Calculated properties

Formula, Symmetry, System, Functional, Remark, Result
zinc-blende CdTe, #216, "Na substitutional on Cd, optimal growth conditions for doping, Na at -1.68 eV and Cd at -0.97 eV on a chemical-potential scale where the pure elements are 0", r²SCAN+rVV10 with HSE06 band edges, not checked against measurements, defect formation energy at the valence band maximum (q = 0) 1.26 eV; defect formation energy at the valence band maximum (q = -1) 1.43 eV; formation energy (E_F = E_g/2) 0.64 eV
Zn4SeS3, P-43m, "Sn on Zn's site, an ordered alloy, in the growth that favours it most, with chemical potentials relative to the elements of 0 eV for Sn and -0.79 eV for Zn", r²SCAN with HSE06 band edges, not checked against measurements, defect formation energy at the valence band maximum (q = +2) -1.23 eV; defect formation energy at the valence band maximum (q = +1) 0.11 eV; defect formation energy at the valence band maximum (q = 0) 1.65 eV; defect formation energy at the valence band maximum (q = -1) 5.01 eV; defect formation energy at the valence band maximum (q = -2) 8.46 eV; formation energy (E_F = E_g/2) 1.62 eV
2H-MoS2, P63/mmc, "interstitial Al, with the pure elements as reservoirs", DFT-HSE06, a lower state may be missing; not checked against measurements, defect formation energy at the valence band maximum (q = +3) 0.24 eV
ordered Mg0.5Zn0.5O, #26, "Y substitutional on Mg, ordered phase of the alloy, optimal growth conditions for incorporation, chemical potentials of -4.76 eV (Y) and -2.66 eV (Mg) relative to their elemental references", r²SCAN with HSE06 band edges + a hydrogenic model with r²SCAN's band mass, the host itself is unstable; the chemical potentials are unsure; not checked against measurements, defect formation energy at the valence band maximum (q = 0) 1.60 eV
ordered Ga0.5Al0.5Sb, #115, "Ge substitutional on Sb, ordered phase of the alloy, optimal growth conditions for incorporation, chemical potentials of 0 eV (Ge) and -0.41 eV (Sb) relative to their elemental references", r²SCAN+rVV10 with HSE06 band edges, not checked against measurements, defect formation energy at the valence band maximum (q = -1) 0.70 eV; formation energy (E_F = E_g/2) 0.15 eV
ordered Ga0.25Al0.75P, #215, "Fe substitutional on Ga, ordered phase of the alloy, optimal growth conditions for incorporation, chemical potentials of -0.51 eV (Fe) and -0.66 eV (Ga) relative to their elemental references", r²SCAN with HSE06 band edges, not checked against measurements, defect formation energy at the valence band maximum (q = +2) 1.94 eV; defect formation energy at the valence band maximum (q = 0) 1.50 eV; defect formation energy at the valence band maximum (q = -1) 2.87 eV; defect formation energy at the valence band maximum (q = -2) 5.43 eV; formation energy (E_F = E_g/2) 1.50 eV
sinoite (Si2ON2), -, "Na substitutional on Si, optimal growth conditions for doping, Na at -1.18 eV and Si at -1.6 eV on a chemical-potential scale where the pure elements are 0", r²SCAN with HSE06 band edges, not converged with the cell's size; not checked against measurements, defect formation energy at the valence band maximum (q = -1) 11.21 eV
Ga3AlP4, P-43m, "Mo on Al's site, an ordered alloy, in the growth that favours it most, with chemical potentials relative to the elements of -0.47 eV for Mo and -0.55 eV for Al", r²SCAN with HSE06 band edges, not checked against measurements, defect formation energy at the valence band maximum (q = +3) 2.63 eV; defect formation energy at the valence band maximum (q = +2) 2.03 eV; defect formation energy at the valence band maximum (q = +1) 1.68 eV; defect formation energy at the valence band maximum (q = 0) 2.78 eV; defect formation energy at the valence band maximum (q = -1) 4.33 eV; defect formation energy at the valence band maximum (q = -2) 6.91 eV
ferroelectric orthorhombic HfO2, -, "As substitutional on O, at the 4a Wyckoff position, nearest neighbours 3 Hf + 1 O, d_avg = 2.21 Å, Δμ_i = 0 for all exchanged species, referenced to the pure elements", DFT-HSE06, an unsure finite-size correction; not checked against measurements, defect formation energy at the valence band maximum (q = +7) -7.23 eV
ScAl7N8, Cm, "Bi on Sc's site, an ordered alloy, in the growth that favours it most, with chemical potentials relative to the elements of 0 eV for Bi and -3.33 eV for Sc", r²SCAN with HSE06 band edges, the host itself is unstable; the chemical potentials are unsure; an unsure finite-size correction; not checked against measurements, defect formation energy at the valence band maximum (q = -4) 26.23 eV
rhombohedral Sb2Te3, R-3m, "interstitial Pt, in the growth that favours it most, with chemical potentials relative to the elements of -1.14 eV for Pt", r²SCAN+rVV10 with HSE06 band edges, an unsure finite-size correction; a lower state may be missing; the defect may not keep this charge in a larger cell; not checked against measurements, defect formation energy at the valence band maximum (q = +4) 2.69 eV; defect formation energy at the valence band maximum (q = +3) 2.43 eV; defect formation energy at the valence band maximum (q = +1) 2.03 eV
orthorhombic Sb2S3, -, "Hf substitutional on Sb, substituting at Wyckoff site 4c with 5 S around it at a mean 2.70 Å, best-case growth environment for doping, Hf at -4.35 eV and Sb at 0 eV versus their elemental reservoirs", r²SCAN+rVV10 with HSE06 band edges, not checked against measurements, defect formation energy at the valence band maximum (q = +1) -0.28 eV; defect formation energy at the valence band maximum (q = 0) 1.23 eV; defect formation energy at the valence band maximum (q = -1) 2.58 eV; formation energy (E_F = E_g/2) 0.63 eV
ordered Hf0.5Zr0.5O2, #4, "Sr substitutional on Zr, ordered phase of the alloy, optimal growth conditions for incorporation, chemical potentials of -5.72 eV (Sr) and -9.04 eV (Zr) relative to their elemental references", r²SCAN with HSE06 band edges, not checked against measurements, defect formation energy at the valence band maximum (q = +2) 3.22 eV; defect formation energy at the valence band maximum (q = +1) 3.95 eV; defect formation energy at the valence band maximum (q = 0) 4.45 eV; defect formation energy at the valence band maximum (q = -2) 6.42 eV; formation energy (E_F = E_g/2) 0.71 eV
ordered Mg0.125Zn0.875Se, #216, "Co substitutional on Zn, ordered alloy, 4b site with 4 Se nearest neighbors at an average distance of 2.47 Å, under the growth conditions most favorable for the defect, Δμ_Co = -0.13 eV and Δμ_Zn = -1.18 eV relative to the elemental phases", r²SCAN with HSE06 band edges, not checked against measurements, defect formation energy at the valence band maximum (q = +3) 0.95 eV; defect formation energy at the valence band maximum (q = 0) 0.07 eV; defect formation energy at the valence band maximum (q = -1) 2.36 eV; formation energy (E_F = E_g/2) 0.07 eV
ordered Mg0.25Zn0.75Se, #215, "P substitutional on Zn, ordered phase of the alloy, optimal growth conditions for incorporation, chemical potentials of 0 eV (P) and -1.35 eV (Zn) relative to their elemental references", r²SCAN with HSE06 band edges, not checked against measurements, defect formation energy at the valence band maximum (q = +2) 0.44 eV; defect formation energy at the valence band maximum (q = +1) 0.89 eV; defect formation energy at the valence band maximum (q = 0) 2.51 eV; defect formation energy at the valence band maximum (q = -1) 4.65 eV; defect formation energy at the valence band maximum (q = -2) 7.32 eV; defect formation energy at the valence band maximum (q = -3) 10.40 eV
A-type La2O3, -, "Co substitutional on La, optimal growth conditions for doping, Co at -2.03 eV and La at -7.53 eV on a chemical-potential scale where the pure elements are 0", r²SCAN with HSE06 band edges, not checked against measurements, defect formation energy at the valence band maximum (q = +4) -2.29 eV; defect formation energy at the valence band maximum (q = +3) -1.60 eV; defect formation energy at the valence band maximum (q = +2) -0.22 eV; defect formation energy at the valence band maximum (q = +1) 0.01 eV; defect formation energy at the valence band maximum (q = 0) 1.57 eV; defect formation energy at the valence band maximum (q = -1) 4.00 eV
Al7BN8, #8, "interstitial Ta atom, ordered alloy, at the chemical-potential limit that minimizes the defect formation energy, μ_Ta = -0.86 eV referenced to the element", r²SCAN with HSE06 band edges, a lower state may be missing; an unsure finite-size correction; the host itself is unstable; the chemical potentials are unsure; not checked against measurements, defect formation energy at the valence band maximum (q = +5) -4.80 eV
WO3, #14, "Mn substitutional on W, optimal growth conditions for doping, Mn at -4 eV and W at -5.96 eV on a chemical-potential scale where the pure elements are 0", r²SCAN with HSE06 band edges, not checked against measurements, defect formation energy at the valence band maximum (q = +1) 2.16 eV; defect formation energy at the valence band maximum (q = 0) 4.10 eV; defect formation energy at the valence band maximum (q = -1) 5.08 eV; defect formation energy at the valence band maximum (q = -2) 6.39 eV; defect formation energy at the valence band maximum (q = -4) 12.00 eV; formation energy (E_F = E_g/2) 3.28 eV
ordered InAs0.25P0.75, #215, "Br substitutional on P, ordered phase of the alloy, optimal growth conditions for incorporation, chemical potentials of -1.27 eV (Br) and -0.5 eV (P) relative to their elemental references", r²SCAN+rVV10 with HSE06 band edges, not checked against measurements, defect formation energy at the valence band maximum (q = +2) -0.41 eV; formation energy (E_F = E_g/2) 0.73 eV
ordered GeSe0.25S0.75, #2, "Rh substitutional on Ge, ordered alloy, Wyckoff site 2i with 2 S and 1 Se neighbors at an average distance of 2.48 Å, chemical potentials of the pure elements", DFT-HSE06, a hybrid suits this metal reservoir poorly; not checked against measurements, defect formation energy at the valence band maximum (q = -2) 1.95 eV
cubic Dy2O3, -, "Mo substitutional on Dy, 8a site, 6-fold coordinated by O, average neighbour distance 2.28 Å, at the chemical potentials giving the lowest formation energy, μ_Mo = -0.26 eV and μ_Dy = -4.51 eV referenced to the elements", r²SCAN with HSE06 band edges, the guest's 4f shell is frozen; not checked against measurements, defect formation energy at the valence band maximum (q = +1) -1.92 eV; defect formation energy at the valence band maximum (q = 0) 1.37 eV; formation energy (E_F = E_g/2) 0.76 eV
YAG (Y3Al5O12), #230, "Li substitutional on Y, optimal growth conditions for doping, Li at -2.97 eV and Y at -8.29 eV on a chemical-potential scale where the pure elements are 0", r²SCAN with HSE06 band edges, not checked against measurements, defect formation energy at the valence band maximum (q = -2) 7.56 eV; formation energy (E_F = E_g/2) 1.30 eV
2H-MoSe2, P63/mmc, "Ir on Mo's site, in the growth that favours it most, with chemical potentials relative to the elements of -0.94 eV for Ir and -1.97 eV for Mo", r²SCAN+rVV10 with HSE06 band edges, not checked against measurements, defect formation energy at the valence band maximum (q = +1) 1.75 eV
Si2CN4, Aea2, "Gd on C's site, with chemical potentials relative to the elements of -4.99 eV for Gd and 0 eV for C", r²SCAN with HSE06 band edges, the host itself is unstable; the chemical potentials are unsure; not converged with the cell's size; the guest's 4f shell is frozen; not checked against measurements, defect formation energy at the valence band maximum (q = +2) 2.16 eV; defect formation energy at the valence band maximum (q = +1) 3.82 eV; defect formation energy at the valence band maximum (q = 0) 5.60 eV; defect formation energy at the valence band maximum (q = -1) 8.37 eV